Calculated properties

crystal, symmetry, case, functional, remark, result
orthorhombic Sn2Pb2Se3Te, "Amm2, no. 38", -, rVV10, doubtful: the gap is so narrow that the bands may be inverted, average electron effective mass 0.16 m0
monoclinic Mo2MgCaO8, "P2, no. 3", -, MS2, doubtful: it includes the strain energy of another functional's geometry, alloy formation enthalpy from the P2/c parent compounds MgMoO4 and CaMoO4 40.52 meV atom⁻¹
cubic Ni3Rh, "Pm-3m, no. 221", -, HSEsol, -, DOS within ~0.2 eV of E_F 0.462 states/eV per atom; spin polarisation of the electronic states near the Fermi level -60.83 %; largest local magnetic moment (spin contribution) 1.108 Bohr magnetons
LiLa2NbO6, P21/c, "(010) surface, 8.6 Å film", DFT (PBEsol), -, "calculated direct gap E_g,dir 3.245 eV"
monoclinic Sn2Ni3CuSb, "Cm, no. 8", -, SevenNet-l3i5 (machine-learned potential), -, isotropic shear modulus μ (Hill approximation) 30.65 GPa; polycrystalline Young's modulus (Hill) 83.61 GPa; ν_H 0.364; isotropic aggregate V_P 4.143 km/s; polycrystalline shear wave velocity 1.916 km/s; θ_D from the mean sound velocity 249.8 K
Heusler InAu2Y(1 1 0) surface, -, film thickness 7.3 Å, DFT (PBEsol), -, WF 3.90 eV
trigonal Zr2YN3(11-20) surface, "P-3m1, no. 164", film thickness 9.8 Å, DFT-LDA, -, WF 2.36 eV
tetragonal In2AgSc3, "P4/mmm, no. 123", -, DFT (PBEsol), without LO-TO splitting, highest phonon wavenumber at q = 0 (without LO–TO splitting) 208 1/cm
SrRh2Zn, -, "(11-20) film, about 11 Å thick (on the ordered crystal's own axes)", DFT-LDA, -, WF 3.48 eV
rhombohedral GaF3(10-10) surface, -, film thickness 4.3 Å, r2SCAN meta-GGA, "doubtful: the cells may differ in a second way, such as a distortion that only some of them made, so their differences needn't come from the stated change", specific surface energy 0.57 J m-2
TaNb3Al12, P2/m, "Ni substituting for Al (site 1 of 6), 1 in 24", DFT (PBEsol), -, energy of substitution 0.99 eV
orthorhombic AgCu3Ni4Co4Al4, "Immm, no. 71", -, MACE-MPA-0 (machine-learned potential), -, bulk modulus K 161 GPa
rhombohedral CaBa, "R-3m, no. 166", -, DFT (PBEsol), -, DOS within ~0.4 eV of E_F 1.464 states/eV per atom
orthorhombic ZrGeSeTe3, "Cmc21, no. 36", "freestanding sheet, thickness 1 layer", HISS+SOC, -, IP 5.31 eV
tetragonal AuKC2, "P4/mmm, no. 123", -, BEEF-vdW, -, atomic volume 24.9 Å³ per atom
sodalite-type Al6Ca4O13, -, "copper dopant on an aluminum site (Cu_Al), 1/12 substitution", DFT (PBEsol), -, energy of substitution 7.24 eV
orthorhombic AlPt2, "Pnma, no. 62", -, DFT-LDA, -, atomic volume 14.2 Å³ per atom
monoclinic Ga3InAl2Rb4, "Cm, no. 8", -, SCAN+rVV10, doubtful: it includes the strain energy of another functional's geometry, alloy formation enthalpy from the Imm2 parent compounds Rb4Al5In and Rb4InGa5 -12.94 meV atom⁻¹
monoclinic Al6ScZrHf2, "C2, no. 5", -, r2SCAN meta-GGA, -, atomic volume 18.4 Å³ per atom
rhombohedral Bi2Sb2Te3(11-20) surface, "R-3m, no. 166", film thickness 6.6 Å, rSCAN, doubtful: it includes the strain energy of another functional's geometry, specific surface energy 0.36 J m-2
hexagonal In3RhCa2(10-10) surface, "P63/mmc, no. 194", film thickness 10.2 Å, DFT (PBEsol), -, DOS within ~0.2 eV of E_F 0.666 states/eV per atom
monoclinic WCaO4, "C2/c, no. 15", "zinc dopant on a tungsten site (Zn_W), 1/4 substitution", r2SCAN meta-GGA, -, total magnetization of the cell 4 Bohr magnetons; largest local magnetic moment (spin contribution) 0.799 Bohr magnetons
ThCs2I6, -, "(111)-oriented film, around 14 Å in thickness, indices relative to the ordered structure's axes, outermost I exchanged for Br", HSE12, -, conduction band minimum below the vacuum level 1.90 eV
tetragonal InTi2ScC, "P4/mmm, no. 123", "neutral carbon vacancy defect (v_C), 30-atom host supercell", r2SCAN meta-GGA, -, DOS within ~0.4 eV of E_F 0.799 states/eV per atom
hexagonal CrTaB4(11-20) surface, "P6/mmm, no. 191", film thickness 6.1 Å, r2SCAN meta-GGA, doubtful: it includes the strain energy of another functional's geometry, specific surface energy 3.05 J m-2
monoclinic NiPtSb4(1 1 0) surface, "P2/m, no. 10", film thickness 6.3 Å, r2SCAN meta-GGA, -, conduction band minimum below the vacuum level 4.53 eV
triclinic Zn10Cu2La, "P-1, no. 2", "neutral oxygen in an interstitial position (O_i), 26-atom host supercell", DFT (PBEsol), -, DOS within ~0.4 eV of E_F 0.326 states/eV per atom
trigonal NbZrCAs(11-20) surface, "P-3m1, no. 164", film thickness 8.4 Å, BEEF-vdW, -, DOS within ~0.2 eV of E_F 0.362 states/eV per atom
rutile SnO2, P42/mnm, "Zn substituting for Sn, 1 in 8", mBEEF, doubtful: it includes the strain energy of another functional's geometry, energy of substitution 5.20 eV
Te, Pm-3m, "(311) surface, 9.5 Å film", DFT-LDA, -, specific surface energy 0.42 J m-2
Mg2CuAl, P4mm, "(110) surface, 8.5 Å film", WC, -, calculated VBM–CBM gap 0.00 eV
monoclinic Sc5SeS5(1 0 0) surface, "C2/m, no. 12", film thickness 10.9 Å, r2SCAN+SOC, -, DOS within ~0.2 eV of E_F 0.379 states/eV per atom